Computed values

Formula & Symmetry & System & Method & Formation energy [eV] \\
\hline
trigonal CdZn$_{5}$O$_{6}$ & P3m1 & neutral O vacancy (site 6 of 6), 36-atom cell, from the pure elements & r²SCAN & 4.24 \\
tetragonal Co$_{2}$NiSi$_{6}$ & I4/mmm & neutral interstitial Si, 45-atom cell, from the pure elements & GGA-PBE & 2.65 \\